Within HSE06 on r2SCAN geometries, an O atom (neighbours Ga at 1.91 Å (which has 4 O), Zn at 1.93 Å (4 O), Zn at 2.13 Å (4 O), In at 2.18 Å (3 O); 2.52 Å from the defect) at an O vacancy (charge 0; the missing O was bonded to 3 In and 1 Zn; nearest metals In at 1.3 Å, In at 2.1 Å, Zn at 2.2 Å, In at 2.9 Å and Ga at 3.0 Å) in am-InGaZnO₄ (remark: such values missed their lab check; a learned potential made the glass) is found to have a quadrupole coupling C_Q of ¹⁷O of 2.18 MHz and a field-gradient asymmetry η of 0.67.